{"formula": "hexagonal HfZr3", "sg": "No. 194", "xc": "GGA-PBE", "volume per atom [Å^3/atom]": 23.2}
{"formula": "β-Ge3N4", "case": "(0001)-oriented surface, 7.7 Å film", "xc": "HSE", "CBM depth below vacuum [eV]": 4.79}
{"formula": "A15 Nb3Al", "sg": "No. 223", "xc": "GGA-PBEsol", "density of states within about 0.4 eV of the Fermi energy [states/eV per atom]": 1.251}
{"formula": "rhombohedral Si2CGe", "sg": "No. 160", "case": "(11-20)-oriented surface, 7.0 Å film", "xc": "GGA-PBEsol", "density of states within about 0.2 eV of the Fermi energy [states/eV per atom]": 0.231}
{"formula": "tetragonal In", "sg": "No. 139", "xc": "GGA-PBE", "density of states within about 0.4 eV of the Fermi energy [states/eV per atom]": 0.490}
{"formula": "LuPd3", "sg": "Pm-3m", "case": "neutral Pd-on-Lu antisite, 32-atom cell, Pd-rich", "xc": "r²SCAN", "energy of formation [eV]": 0.34}
{"formula": "rhombohedral PbSnSeTe", "sg": "No. 160", "case": "(11-20)-oriented surface, 4.4 Å film", "xc": "r²SCAN", "average nearest-neighbor distance [angstrom]": 2.827, "extent of the slab's atomic coordinates along the surface normal [angstrom]": 2.110, "separation of the closest pair of atoms [angstrom]": 2.746}
{"formula": "monoclinic Li5PCl2", "sg": "No. 10", "xc": "DFT-LDA", "calculated max. energy gap near E_F [eV]": 1.408, "calculated energy gap between occupied and unoccupied states [eV]": 1.408}
{"formula": "Cs2H4AsPO8", "sg": "Pm", "xc": "r²SCAN", "average distance between P and its 4 nearest neighbours [angstrom]": 1.546, "average distance between As and its 4 nearest neighbours [angstrom]": 1.691}
{"formula": "tetragonal ZrAgGe", "sg": "No. 139", "case": "(001)-oriented surface, 14.3 Å film", "xc": "MACE-MPA-0 (machine-learned potential)", "γ_surf [J m-2]": 1.42}
{"formula": "monoclinic TiIrSi2", "sg": "No. 11", "case": "(010)-oriented surface, 6.0 Å film", "xc": "GGA-PBE", "remark": "doubtful: it includes the strain energy of another functional's geometry", "γ_surf [J m-2]": 1.44}
{"formula": "AlB2-type MoB2", "case": "(11-20)-oriented surface, 9.1 Å film", "xc": "vdW-DF-cx", "work function Φ [eV]": 5.46}